Calculated properties

Cu4ZrS4 [I-42m, no. 121] was studied in DFT (PBEsol), where its hole effective mass mh* harmonically averaged over directions equals 1.636 m_0 and its median optical transition energy equals 3.768 eV. B2Al4Sb3As3 [P3m1, no. 156] was studied in r2SCAN meta-GGA (remark: doubtful: the gap is so narrow that the bands may be inverted), where its hole effective mass mh* harmonically averaged over directions equals 0.262 m_0. ZnAlGaSe2Te2 [C2, no. 5] was studied in TASK (remark: doubtful), where its hole effective mass mh* harmonically averaged over directions equals 0.319 m_0. Within SOGGA, WMo2Se4Te2 [P3m1] is found to have a hole effective mass mh* harmonically averaged over directions of 0.669 m_0.